DFT (LDA) gives NaCl-type MgO with 2 Be substituted for Mg per 16 formula units ((111) epilayer with +1% biaxial strain, single SQS realization, P1 symmetry, pseudocubic lattice constants a ≤ b ≤ c) (remark: the same calculation in r2SCAN+rVV10 missed its lab check; r2SCAN+rVV10 missed a lab check of how strain shifts anatase's soft mode) an a-axis soft-mode frequency of 446 1/cm, a relative weight of the soft mode in the phonon part of the permittivity (E ∥ a) of 0.12 and a soft-mode fraction of the ionic dielectric tensor component ε_ion,bb of 0.18.
r2SCAN+rVV10 gives zinc-doped TiO₂ in the rutile phase (1 Zn replacing Ti, 1 Zn interstitial, 16-f.u. cell) (minimum-energy configuration among those examined, no residual stress, sp. gr. Cm, rutile parent-cell axes (a ≤ b)) (remark: this method missed its lab check; the rutile cell can't hold a distortion that may lower it; undoped rutile TiO2 comes out much too soft) an a-axis soft-mode frequency of 132 1/cm, a soft TO mode frequency for E ∥ b of 72 1/cm, a frequency of the c-polarised soft phonon of 88 1/cm, a relative weight of the soft mode in the phonon part of the permittivity (E ∥ a) of 0.12, a soft-mode fraction of the ionic dielectric tensor component ε_ion,bb of 0.14 and a ratio of the soft-mode dielectric strength to the ionic permittivity along c of 0.14.
r2SCAN+rVV10 predicts that the Ruddlesden-Popper phase Sr₄Zr₃O₁₀ ((001) film coherently strained by +2% in plane, P21/c, undistorted RP cell frame with a ≤ b) (remark: this method missed its lab check; the Ruddlesden-Popper cell can't hold tilts that may lower it; r2SCAN+rVV10 missed a lab check of how strain shifts anatase's soft mode) has an a-axis soft-mode frequency of 97 1/cm, a soft TO mode frequency for E ∥ b of 97 1/cm, a frequency of the c-polarised soft phonon of 147 1/cm, a relative weight of the soft mode in the phonon part of the permittivity (E ∥ a) of 0.27, a soft-mode fraction of the ionic dielectric tensor component ε_ion,bb of 0.27 and a ratio of the soft-mode dielectric strength to the ionic permittivity along c of 0.19.
r2SCAN+rVV10 predicts that a perovskite (SrZrO₃)_8 cell with N occupying 1 and F occupying 1 of the O positions (zero-stress geometry in P1, lowest-energy atomic arrangement found, axes chosen so that a_pc ≤ b_pc ≤ c_pc) (remark: this method missed its lab check; the cell is polar, so this may be a frozen ferroelectric's response) has an a-axis soft-mode frequency of 218 1/cm, a soft TO mode frequency for E ∥ b of 215 1/cm, a frequency of the c-polarised soft phonon of 147 1/cm, a relative weight of the soft mode in the phonon part of the permittivity (E ∥ a) of 0.18, a soft-mode fraction of the ionic dielectric tensor component ε_ion,bb of 0.18 and a ratio of the soft-mode dielectric strength to the ionic permittivity along c of 0.13.
DFT-PBEsol predicts that a perovskite (CaTiO₃)_8 cell with La occupying 1 and Li occupying 1 of the Ca positions (Pm-symmetry configuration, lowest in energy of those found, stress σ = 0, pseudocubic directions with c ≥ b ≥ a) (remark: the same calculation in r2SCAN+rVV10 missed its lab check; the perovskite cell's tilts and polarity may come from its cation order; the cell is polar, so this may be a frozen ferroelectric's response) has an a-axis soft-mode frequency of 93 1/cm, a soft TO mode frequency for E ∥ b of 88 1/cm, a frequency of the c-polarised soft phonon of 213 1/cm, a relative weight of the soft mode in the phonon part of the permittivity (E ∥ a) of 0.32, a soft-mode fraction of the ionic dielectric tensor component ε_ion,bb of 0.14 and a ratio of the soft-mode dielectric strength to the ionic permittivity along c of 0.13.